DFT results

At the rev-vdW-DF2 level, MoI₃ adsorbed on the Mo(111) surface shows a ΔZPVE on adsorption of 0.02 eV, a Bader net charge Q_ads of -1.13 e, an adsorption-induced work function change at a coverage of one adsorbate per 1.2 nm² of -0.17 eV and a maximum harmonic vibrational wavenumber of the adsorbate of 213 1/cm. According to rev-vdW-DF2, SiF₂I₂* on Si-terminated NiSi₂(111) has a ΔZPVE on adsorption of 0.02 eV, a Bader net charge Q_ads of -0.02 e, an adsorption-induced work function change at a coverage of one adsorbate per 1.15 nm² of 0.05 eV and a maximum harmonic vibrational wavenumber of the adsorbate of 912 1/cm. At the rev-vdW-DF2 level, BH₃ adsorbed on the Ru(0001) surface shows a ΔZPVE on adsorption of 0.04 eV, a Bader net charge Q_ads of -0.28 e, an adsorption-induced work function change at a coverage of one adsorbate per 1.02 nm² of -0.19 eV and a maximum harmonic vibrational wavenumber of the adsorbate of 1837 1/cm. According to rev-vdW-DF2, Al(N(CH3)2)2Cp adsorbed on Al-terminated θ-CuAl2(001) has a ΔZPVE on adsorption of 0.07 eV, an adsorption-induced work function change at a coverage of one adsorbate per 1.83 nm² of -0.33 eV and a maximum harmonic vibrational wavenumber of the adsorbate of 3125 1/cm. According to rev-vdW-DF2, SiCl₂/t-WSi₂(112) (Si-terminated) has a ΔZPVE on adsorption of 0.05 eV, a Bader net charge Q_ads of -0.10 e, an adsorption-induced work function change at a coverage of one adsorbate per 1.24 nm² of 0.30 eV and a maximum harmonic vibrational wavenumber of the adsorbate of 510 1/cm. According to rev-vdW-DF2, Co(tmeda)Cl2 adsorbed on Si-terminated CoSi2(111) (tmeda: tetramethylethylenediamine) (remark: some starts fell apart, so it may be short-lived) has a ΔZPVE on adsorption of -0.03 eV, a Bader net charge Q_ads of -0.64 e, an adsorption-induced work function change at a coverage of one adsorbate per 1.49 nm² of -0.87 eV and a maximum harmonic vibrational wavenumber of the adsorbate of 3062 1/cm. According to rev-vdW-DF2, the Al(CH₃CH(CH₂)CH₃)2Br surface species on the Al-terminated (110) facet of Al₃Ti (remark: some starts fell apart, so it may be short-lived) has a ΔZPVE on adsorption of 0 eV, a Bader net charge Q_ads of -0.93 e, an adsorption-induced work function change at a coverage of one adsorbate per 1.87 nm² of -0.09 eV and a maximum harmonic vibrational wavenumber of the adsorbate of 3001 1/cm. According to rev-vdW-DF2, SiCl3CH3 adsorbed on Si-terminated C49-TiSi2(021) (axes a < c < b) has a ΔZPVE on adsorption of 0.01 eV, a Bader net charge Q_ads of -0.05 e, an adsorption-induced work function change at a coverage of one adsorbate per 1.36 nm² of 0.04 eV and a maximum harmonic vibrational wavenumber of the adsorbate of 3035 1/cm. According to rev-vdW-DF2, SiI₃CH₂CHCH₂ adsorbate on IrSi(011) with Si termination, indexed with axes b < a < c has a ΔZPVE on adsorption of 0.03 eV, a Bader net charge Q_ads of -0.57 e, an adsorption-induced work function change at a coverage of one adsorbate per 1.57 nm² of -0.50 eV and a maximum harmonic vibrational wavenumber of the adsorbate of 2999 1/cm. According to rev-vdW-DF2, Al(C₂H₅)Cl₂(ads) on CoAl(110) with Al/Co termination (remark: some starts fell apart, so it may be short-lived) has a ΔZPVE on adsorption of 0 eV, a Bader net charge Q_ads of -0.13 e, an adsorption-induced work function change at a coverage of one adsorbate per 0.91 nm² of 0.16 eV and a maximum harmonic vibrational wavenumber of the adsorbate of 2983 1/cm. According to rev-vdW-DF2, CH₃CH₂CH₂CH₃ adsorbed on the Ir(111) surface has a ΔZPVE on adsorption of -0.05 eV, a Bader net charge Q_ads of 0.03 e, an adsorption-induced work function change at a coverage of one adsorbate per 1.03 nm² of -0.60 eV and a maximum harmonic vibrational wavenumber of the adsorbate of 3007 1/cm. At the rev-vdW-DF2 level, cyclo[CH2CH2CH2CH2CHCH] adsorbed on Si-terminated hexagonal MoSi2(10-11) shows a ΔZPVE on adsorption of 0.04 eV, a Bader net charge Q_ads of -1.13 e, an adsorption-induced work function change at a coverage of one adsorbate per 1.07 nm² of -0.68 eV and a maximum harmonic vibrational wavenumber of the adsorbate of 2969 1/cm. According to rev-vdW-DF2, SiHI3 adsorbed on Si-terminated TiSi(210) (axes b < c < a) (remark: an adsorbate has partly split; some starts fell apart, so it may be short-lived) has a ΔZPVE on adsorption of -0.02 eV, a Bader net charge Q_ads of -1.08 e, an adsorption-induced work function change at a coverage of one adsorbate per 0.97 nm² of 0.07 eV and a maximum harmonic vibrational wavenumber of the adsorbate of 2086 1/cm. According to rev-vdW-DF2, AlF adsorbed on the Al-terminated (110) surface of γ-TiAl has a ΔZPVE on adsorption of 0.04 eV, a Bader net charge Q_ads of -0.29 e, an adsorption-induced work function change at a coverage of one adsorbate per 1.37 nm² of 0.34 eV and a maximum harmonic vibrational wavenumber of the adsorbate of 794 1/cm. At the rev-vdW-DF2 level, CH₃C(CH₂)OH adsorbed on the Cu(111) surface shows a ΔZPVE on adsorption of 0.01 eV, a Bader net charge Q_ads of 0.08 e, an adsorption-induced work function change at a coverage of one adsorbate per 0.9 nm² of -0.77 eV and a maximum harmonic vibrational wavenumber of the adsorbate of 3472 1/cm. According to rev-vdW-DF2, CH₃CH(CH₃)CH₃(ads) on RhAl(110) with Al/Rh termination has a ΔZPVE on adsorption of -0.02 eV, a Bader net charge Q_ads of -0.02 e, an adsorption-induced work function change at a coverage of one adsorbate per 1.01 nm² of -0.42 eV and a maximum harmonic vibrational wavenumber of the adsorbate of 2988 1/cm. At the rev-vdW-DF2 level, Al(CH₃)F₂ adsorbed on the Rh(111) surface (remark: some starts fell apart, so it may be short-lived) shows a ΔZPVE on adsorption of 0.01 eV, a Bader net charge Q_ads of 0.02 e, an adsorption-induced work function change at a coverage of one adsorbate per 1.01 nm² of 0.09 eV and a maximum harmonic vibrational wavenumber of the adsorbate of 3031 1/cm. According to rev-vdW-DF2, AlH(CH₃)F(ads) on IrAl(110) with Al/Ir termination (remark: a bond is so stretched that an adsorbate may be little more than its pieces) has a ΔZPVE on adsorption of 0.04 eV, a Bader net charge Q_ads of 0.32 e, an adsorption-induced work function change at a coverage of one adsorbate per 1.02 nm² of -0.15 eV and a maximum harmonic vibrational wavenumber of the adsorbate of 3012 1/cm. According to rev-vdW-DF2, SiH4 adsorbed on Si-terminated PtSi(011) (axes b < a < c) has a ΔZPVE on adsorption of 0.03 eV, a Bader net charge Q_ads of -0.02 e, an adsorption-induced work function change at a coverage of one adsorbate per 1.58 nm² of -0.03 eV and a maximum harmonic vibrational wavenumber of the adsorbate of 2173 1/cm. At the rev-vdW-DF2 level, the H₂O–NiSi(010) adsorption system (nickel/silicon surface termination, Miller indices in the b < a < c setting) shows a ΔZPVE on adsorption of 0.06 eV, a Bader net charge Q_ads of -0.14 e, an adsorption-induced work function change at a coverage of one adsorbate per 1.16 nm² of -0.27 eV and a maximum harmonic vibrational wavenumber of the adsorbate of 3248 1/cm. At the rev-vdW-DF2 level, Al(C2H5)2Cp adsorbed on Al-terminated RuAl(100) shows a ΔZPVE on adsorption of -0.07 eV, a Bader net charge Q_ads of -1.67 e, an adsorption-induced work function change at a coverage of one adsorbate per 1.61 nm² of 0.07 eV and a maximum harmonic vibrational wavenumber of the adsorbate of 3082 1/cm. At the rev-vdW-DF2 level, atomic F adsorbed on Ni-terminated δ-Ni2Si(100) (axes b < a < c) shows a ΔZPVE on adsorption of 0.05 eV, a Bader net charge Q_ads of -0.86 e, an adsorption-induced work function change at a coverage of one adsorbate per 1.05 nm² of 0.19 eV and a maximum harmonic vibrational wavenumber of the adsorbate of 565 1/cm. At the rev-vdW-DF2 level, Br adatom on Si-terminated Mo₃Si(110) shows a ΔZPVE on adsorption of 0.02 eV, a Bader net charge Q_ads of -0.53 e, an adsorption-induced work function change at a coverage of one adsorbate per 1.35 nm² of 0.14 eV and a maximum harmonic vibrational wavenumber of the adsorbate of 143 1/cm. At the rev-vdW-DF2 level, CH3OH adsorbed on Pt(111) shows a ΔZPVE on adsorption of 0.05 eV, a Bader net charge Q_ads of 0.11 e, an adsorption-induced work function change at a coverage of one adsorbate per 1.29 nm² of -0.69 eV and a maximum harmonic vibrational wavenumber of the adsorbate of 3567 1/cm.